Q: What does r2SCAN molecular dynamics give for the recoil ejection of N from the surface of freestanding monolayer h-BN (21.58 eV recoil of the topmost N atom (3 N-B bonds to the surface) at 50° to the outward normal, random open azimuth, 4.06 nm² supercell, 0 K, one trajectory)?
A: The force pulling the N back (at 49.57 fs) is 0.36 eV/Å.

Q: What does r2SCAN molecular dynamics give for the recoil ejection of N from the surface of bare TiN(111), ending in Ti (single trajectory, N bonded to 6 Ti atoms of the slab and 1.14 Å lower than the highest atom, given 9.892 eV of kinetic energy along the outward normal, 0.93 nm² supercell, T = 0 K)?
A: The force pulling the N back (at 38.97 fs) is 2.26 eV/Å, the force pulling the N back (at 47.83 fs) is 1.38 eV/Å, the force pulling the N back (at 61.23 fs) is 0.69 eV/Å and the force pulling the N back (at 77.44 fs) is 0.31 eV/Å.